First-principles data

| Compound | Case | Method | Remark | Result |
|---|---|---|---|---|
| bare W(110) | reaction Al(iBu)3 → Al(iBu)2* + iBu* (Al(iBu)3 = triisobutylaluminium) at a full inhibitor layer of aniline (bound by aniline → C6H6N* + ½ H2; 2.7 per nm²), 1.48 nm² cell, gas at 10 Pa | transition-state theory on rev-vdW-DF2//r2SCAN+rVV10 | not checked against measurements; an unconfirmed saddle; the product can fall back, so it assumes a further step that takes 1 s; with estimated vibrations | lg(r_net / s⁻¹) per site, competing pathways excluded, T = 150 °C -31.7; lg(r_net / s⁻¹) per site, competing pathways excluded, T = 250 °C -28.8; lg(r_net / s⁻¹) per site, competing pathways excluded, T = 350 °C -26.8 |
| a-HfO2 (6.7 OH/nm²) | reaction O-H* + HfCl4 → O-HfCl3* + HCl at a full inhibitor layer of 1,2,4-triazole (bound by triazole + OH* → C2H2N3* + H2O; 4.2 per nm²), less one molecule per cell,, slab cell with a surface area of 1.19 nm² | optB88-vdW//r2SCAN+rVV10 | not checked against measurements; one patch of a glass that a learned potential made; other bonds change too | energy of the separated products relative to the separated reactants -0.61 eV |
| a-SiO2 (4.1 OH/nm²) | SiH2I2 adsorbed on a full inhibitor layer of (dimethylamino)trimethylsilane (bound by SiMe3(NMe2) + H* → SiC3H9* + C2H7N; 2.8 per nm²), less one molecule per cell,, slab cell with a surface area of 1.45 nm² | ωB97M-V//r2SCAN+rVV10 | not checked against measurements; one patch of a glass that a learned potential made; the slab has a lower form | adsorption energy of the intact molecule, negative when bound -0.60 eV |
| bare Cu(111) | reaction Ru(tmm)(CO)3 → Ru(tmm)(CO)2* + CO* (Ru(tmm)(CO)3 = tricarbonyl(trimethylenemethane)ruthenium), 0.88 nm² cell | optB88-vdW//r2SCAN+rVV10 | r2SCAN+rVV10 missed its lab check on barriers; a lower, reacted state exists; an approximate top, which may be no true saddle | transition-state energy relative to the adsorbed state 0.16 eV |
| Cl- and NH-capped β-Si3N4(0001) (6.0 and 6.0 sites/nm², respectively) | bis(cyclopentadienyl)ruthenium adsorbed, slab cell with a surface area of 1.50 nm² | rev-vdW-DF2//r2SCAN+rVV10 | not checked against measurements | adsorption energy of the intact molecule, negative when bound -0.39 eV |
| bare rhodium(111) | reaction RuO4 → RuO3* + O*, A = 0.99 nm², P = 10 Pa | transition-state theory on r2SCAN+rVV10 | this method missed its lab check on sticking probabilities; a bond of the adsorbed molecule is much longer than in the gas; a higher saddle may lie on the way; a lower path may exist; r2SCAN+rVV10's magnetism here may be an artefact | lg(r_net / s⁻¹) per site, competing pathways excluded, T = 150 °C 4.3; lg(r_net / s⁻¹) per site, competing pathways excluded, T = 250 °C 4.3; lg(r_net / s⁻¹) per site, competing pathways excluded, T = 350 °C 4.2; lg(r_net / s⁻¹) per site, competing pathways excluded, T = 450 °C 4.2 |
| (2×2) oxygen-covered Ru(0001) surface (¼ ML in threefold hcp sites) | MoO2Cl2 adsorbed on a full inhibitor layer of aniline (bound by aniline → C6H6N* + ½ H2; 4.0 per nm²), less one molecule per cell,, slab cell with a surface area of 1.76 nm² | transition-state theory on rev-vdW-DF2//r2SCAN+rVV10 | not checked against measurements; with estimated vibrations | molecular desorption activation energy from the local Arrhenius slope at 400 °C 1.48 eV; base-10 logarithm of the rate constant for desorption of the intact molecule in s⁻¹ at 250 °C 2.8; base-10 logarithm of the rate constant for desorption of the intact molecule in s⁻¹ at 400 °C 6.1; base-10 logarithm of the rate constant for desorption of the intact molecule in s⁻¹ at 550 °C 8.1 |
| bare Mo(110) | reaction Ta(NtBu)(NMe2)3 → Ta(NtBu)(NMe2)2* + NMe2* (Ta(NtBu)(NMe2)3 = (tert-butylimido)tris(dimethylamido)tantalum) at a full inhibitor layer of (dimethylamino)trimethylsilane (bound by SiMe3(NMe2) → SiC5H14N* + ½ H2; 2.0 per nm²), 1.54 nm² cell, gas at 10 Pa | transition-state theory on rev-vdW-DF2//r2SCAN+rVV10 | not checked against measurements; from a constrained structure, not a true saddle; the inhibitors move aside, over an unknown barrier; with estimated vibrations | log10[k(250 °C)/s⁻¹] for the adsorbed precursor state reacting -7.9 |
| fluorine-terminated TiN(111) with fluorine on every site that the next nitrogen layer would occupy | reaction MoOCl4 → MoCl4* + O* (in which further bonds part too), A = 0.93 nm², P = 10 Pa | transition-state theory on rev-vdW-DF2//r2SCAN+rVV10 | this method missed its lab check on sticking probabilities; a structure isn't fully relaxed; includes a rearrangement of the surface; its electronic state is in doubt; other bonds change too; the path was followed in a higher electronic state; the saddle may be that of another motion | Arrhenius activation energy for reaction from the adsorbed state (250 °C) 0.40 eV; log10[k(250 °C)/s⁻¹] for the adsorbed precursor state reacting 8.8 |
| amorphous Al2O3 at 7.2 OH·nm⁻² bearing the O-Co(CO)2* species left when CoCp(CO)2 reacts with O-H* and gives off C5H6 | H2 adsorbed, slab cell with a surface area of 1.11 nm² | r2SCAN+rVV10 | one patch of a glass that a learned potential made; the slab has a lower form | Δμ per cell on adsorption (positive for positive end outward) -0.01 e Å; ZPE correction to the adsorption energy 0.08 eV; harmonic adsorption entropy at 250 °C and 1 bar -85 J/(mol K) |
| θ-TaN(0001), with a full layer of NH in the places of the next N | tetrakis(dimethylamido)hafnium adsorbed, 0.89 nm² cell | transition-state theory on r2SCAN+rVV10 | not checked against measurements; a structure isn't fully relaxed | molecular desorption activation energy from the local Arrhenius slope at 250 °C 0.87 eV; log10 of the attempt frequency for molecular desorption in s⁻¹ at 250 °C 19.5; base-10 logarithm of the rate constant for desorption of the intact molecule in s⁻¹ at 150 °C 9.1; base-10 logarithm of the rate constant for desorption of the intact molecule in s⁻¹ at 250 °C 11.2; base-10 logarithm of the rate constant for desorption of the intact molecule in s⁻¹ at 350 °C 12.5 |